crystal; case; functional; remark; result
amorphous oxide of In and Ga in the atomic ratio 1:5; In atom (bonded to 5 O at 2.05 to 2.21 Å), non-defective cell, melt-quench realization 8; LAK on r2SCAN geometries; "such values missed their lab check, which had only other elements; a learned potential made the glass"; C_Q(¹¹⁵In) 251 MHz
non-crystalline In–Ga–Zn oxide with [In]:[Ga]:[Zn] = 1:3:6; "In atom (bonded to 5 O; 2.45 Å from the defect) at an O vacancy (charge +2; the missing O was bonded to 1 In and 3 Zn; nearest metals Zn at 2.0 Å, Zn at 2.0 Å, In at 2.4 Å, Zn at 2.5 Å and Zn at 2.9 Å)"; HSE06 on r2SCAN geometries; "such values missed their lab check, which had only other elements; a learned potential made the glass"; C_Q(¹¹⁵In) -200 MHz
amorphous oxide of In and Zn in the atomic ratio 2:1; "In atom (bonded to 5 O; to 6 O without the defect; 2.70 Å from the defect) at an O vacancy (charge +2; the missing O was bonded to 4 In; nearest metals In at 2.4 Å, In at 2.4 Å, In at 2.7 Å, In at 2.9 Å and Zn at 3.6 Å)"; HSE06 on r2SCAN geometries; "such values missed their lab check, which had only other elements; a learned potential made the glass"; C_Q(¹¹⁵In) 71 MHz
amorphous oxide of In and Ga in the atomic ratio 3:1; In atom (bonded to 5 O at 2.06 to 2.18 Å), non-defective cell, melt-quench realization 8; LAK on r2SCAN geometries; "such values missed their lab check, which had only other elements; a learned potential made the glass"; C_Q(¹¹⁵In) 260 MHz
amorphous In-Ga oxide (In:Ga = 2:1); "In atom (bonded to 6 O; 3.56 Å from the defect) at an O vacancy holding two H (charge 0; as two H on metals; the missing O was bonded to 2 In and 2 Ga; nearest metals In at 1.9 Å, Ga at 2.1 Å, In at 2.1 Å, Ga at 2.9 Å and Ga at 3.4 Å)"; HSE06 on r2SCAN geometries; "such values missed their lab check, which had only other elements; a learned potential made the glass; includes a lasting rearrangement of the glass"; C_Q(¹¹⁵In) -220 MHz
non-crystalline In–Ga–Zn oxide with [In]:[Ga]:[Zn] = 10:1:1; "In atom (bonded to 6 O; 2.90 Å from the defect) at interstitial H (charge +1; as a hydroxyl; nearest metals In at 2.7 Å, In at 2.7 Å, In at 2.9 Å, Zn at 3.1 Å and In at 3.1 Å)"; HSE06 on r2SCAN geometries; "such values missed their lab check, which had only other elements; a learned potential made the glass; the sign means little, as η is near 1"; C_Q(¹¹⁵In) 188 MHz
amorphous In-Ga-Zn oxide (In:Ga:Zn = 4:1:1); "In atom (bonded to 5 O; 3.36 Å from the defect) at an O vacancy holding two H (charge 0; as two H on metals; the missing O was bonded to 4 In; nearest metals In at 2.1 Å, In at 2.2 Å, In at 2.3 Å, In at 2.4 Å and Ga at 3.2 Å)"; DFT (r2SCAN); "such values missed their lab check, which had only other elements; a learned potential made the glass"; "C_Q(¹¹⁵In) 289 MHz; η_Q 0.42"
amorphous oxide of In and Zn in the atomic ratio 1:2; In atom (bonded to 6 O at 2.08 to 2.59 Å), non-defective cell, melt-quench realization 4; r2SCAN with semicore states; "such values missed their lab check, which had only other elements; a learned potential made the glass"; C_Q(¹¹⁵In) -317 MHz